A Zr atom (in C9H24N3Zr; bonded to 3 N, and to 3 O of the surface) of the adsorbed product of the step O-H* + Zr(NEtMe)4 → O-Zr(NEtMe)3* + HNEtMe on hydroxylated monoclinic ZrO2(001), with 7.5 bridging OH per nm² (coverage 0.93 per nm²) was studied in r2SCAN+rVV10 (remark: the product may have lower forms), where its minimum bond distance r_min(Zr–N) equals 2.09 Å, its longest Zr–N bond length equals 2.20 Å, its d_min(Zr_ads–O_surf) equals 2.17 Å, its maximum Zr–O bond distance to the substrate equals 2.32 Å and its height relative to the topmost heavy atom of the surface before adsorption equals 1.2 Å.
A Zr atom (bonded to 4 N, and to O of the surface) of intact adsorbed Zr(NMe2)4 on dehydrated amorphous SiO2 surface exposing strained silicon atoms and bearing 1.4 free OH groups per square nanometer (adsorbed at a surface density of 0.69 × 10¹⁴ per cm²) was studied in r2SCAN+rVV10 (remark: one small patch, and a learned potential made the glass; the surface is metastable, as it has a lower form), where its minimum bond distance r_min(Zr–N) equals 2.03 Å, its longest Zr–N bond length equals 2.41 Å, its interatomic distance of the Zr-O bond (adsorbate to substrate) equals 2.07 Å and its height relative to the topmost heavy atom of the surface before adsorption equals 1.3 Å.